Calculated properties

monoclinic Rb2PdPtO4 (C2, no. 5), chemically ordered, C2
functional: TASK
electronic density of states near the Fermi level (within about 0.4 eV): 0.612 states/eV per atom

tetragonal Ni12AlSi3 (P4/mmm, no. 123)
functional: BEEF-vdW
electronic density of states near the Fermi level (within about 0.4 eV): 0.868 states/eV per atom

orthorhombic CaPbCu4O6 (Pmm2, no. 25)
functional: PBEsol+SOC
electronic density of states near the Fermi level (within about 0.4 eV): 0.322 states/eV per atom

monoclinic Ti5Co2 (C2/c, no. 15), +1% uniaxial strain parallel to [010]
functional: DFT (PBEsol)
remark: doubtful: the average over energy may be far from the value at the Fermi level itself, and can even change the other way
electronic density of states near the Fermi level (within about 0.4 eV): 1.121 states/eV per atom

orthorhombic Fe4Co3MnB4 (Amm2, no. 38)
functional: DFT (PBEsol)
electronic density of states near the Fermi level (within about 0.4 eV): 0.900 states/eV per atom
spin polarization ratio near the Fermi energy: -9.40 %
maximum local spin moment: 2.050 μ_B

VAu6Ni (P4/mmm)
functional: vdW-DF2
electronic density of states near the Fermi level (within about 0.4 eV): 1.251 states/eV per atom
maximum local spin moment: 2.578 μ_B

orthorhombic Ta3HfO8 (Cmmm, no. 65)
functional: DFT (r2SCAN)
remark: doubtful: the cells may differ in a second way, such as a distortion that only some of them made, so their differences needn't come from the stated change
electronic density of states near the Fermi level (within about 0.4 eV): 0.901 states/eV per atom

tetragonal CoCuO4 (I41md, no. 109), at 8 GPa
functional: DFT (PBEsol)
electronic density of states near the Fermi level (within about 0.4 eV): 0.674 states/eV per atom
spin polarization ratio near the Fermi energy: -17.09 %
maximum local spin moment: 0.868 μ_B

tetragonal PtCo2Ni9 (P4/mmm, no. 123), at 4 GPa
functional: MS-B86bl
electronic density of states near the Fermi level (within about 0.4 eV): 1.050 states/eV per atom
spin polarization ratio near the Fermi energy: -66.42 %
maximum local spin moment: 1.937 μ_B

Ir2Rh4Al3Ga3 (Pmmm), +0.8% uniaxial strain along [100]
functional: HSE12
remark: doubtful: the average over energy may be far from the value at the Fermi level itself, and can even change the other way
electronic density of states near the Fermi level (within about 0.4 eV): 0.197 states/eV per atom

L10 RhMn (P4/mmm)
functional: MVS
electronic density of states near the Fermi level (within about 0.4 eV): 0.986 states/eV per atom
maximum local spin moment: 3.588 μ_B
expt.: ordered moment 2.3 μB (tetragonal CuAu (L1_0) type, for Mn, 77 K, neutron diffraction)

orthorhombic SnVF5 (Immm, no. 71), FM state
functional: GAM
electronic density of states near the Fermi level (within about 0.4 eV): 0.470 states/eV per atom
spin polarization ratio near the Fermi energy: 100 %
maximum local spin moment: 1.938 μ_B

trigonal Pt3ZrTeSe7 (P3m1, no. 156), -3% uniaxial strain parallel to [11-20]
functional: rev-vdW-DF2
electronic density of states near the Fermi level (within about 0.4 eV): 0.311 states/eV per atom
strain energy: 6.938 meV per atom
uniaxial stress (+ tensile, − compressive): -3.239 GPa

orthorhombic CrMoPt2Ni12 (Cmmm, no. 65)
functional: optB88-vdW
electronic density of states near the Fermi level (within about 0.4 eV): 1.393 states/eV per atom
spin polarization ratio near the Fermi energy: 14.07 %
maximum local spin moment: 1.635 μ_B

In2Al4N3Sb3 (Cm)
functional: DFT (PBEsol)
remark: doubtful
electronic density of states near the Fermi level (within about 0.4 eV): 0.151 states/eV per atom

WNbSeTe3 (P3m1), +2.25% shear strain between [1-100] and [11-20]
functional: rev-vdW-DF2
electronic density of states near the Fermi level (within about 0.4 eV): 0.510 states/eV per atom
strain energy: 0.941 meV per atom
shear stress τ: 0.611 GPa

tetragonal Nb2MoCo6Al3 (P4/mmm, no. 123)
functional: DFT (r2SCAN)
electronic density of states near the Fermi level (within about 0.4 eV): 0.609 states/eV per atom

CeNiAlGa3 (Cmcm)
functional: DFT (PBEsol)
electronic density of states near the Fermi level (within about 0.4 eV): 1.494 states/eV per atom

Zr2PtSiGe (I4/m), on the lattice of Ti2PtSiGe
functional: r2SCAN+SOC
electronic density of states near the Fermi level (within about 0.4 eV): 0.380 states/eV per atom

tetragonal V2MoIr9 (P4/mmm, no. 123)
functional: DFT (r2SCAN)
electronic density of states near the Fermi level (within about 0.4 eV): 0.673 states/eV per atom
polycrystalline shear modulus in the Voigt-Reuss-Hill approximation: 233.0 GPa
VRH Young's modulus: 572.6 GPa
c11: 593.1 GPa
c12: 232.8 GPa
c13: 229.5 GPa

hexagonal W3TaS8 (P-6m2, no. 187)
functional: GFN1-xTB (tight binding)
electronic density of states near the Fermi level (within about 0.4 eV): 0.270 states/eV per atom
polycrystalline shear modulus in the Voigt-Reuss-Hill approximation: 30.34 GPa
VRH Young's modulus: 78.25 GPa
c11: 189.9 GPa
c12: 42.59 GPa
c13: 14.50 GPa

tetragonal Ag12CuIn3 (P4/mmm, no. 123), +2.4% [110] uniaxial strain, lateral dimensions fixed
functional: DFT (PBEsol)
electronic density of states near the Fermi level (within about 0.4 eV): 0.296 states/eV per atom
uniaxial stress (+ tensile, − compressive): 3.671 GPa

orthorhombic ordered VMo0.5W0.5S4 (Pmm2, no. 25)
functional: r2SCAN+D3(BJ)
electronic density of states near the Fermi level (within about 0.4 eV): 0.464 states/eV per atom

tetragonal BaTa4C6 (P4/mmm, no. 123)
functional: DFT (r2SCAN)
electronic density of states near the Fermi level (within about 0.4 eV): 0.489 states/eV per atom
polycrystalline shear modulus in the Voigt-Reuss-Hill approximation: 52.92 GPa
VRH Young's modulus: 144.3 GPa
c11: 330.8 GPa
c12: 99.29 GPa
c13: 112.5 GPa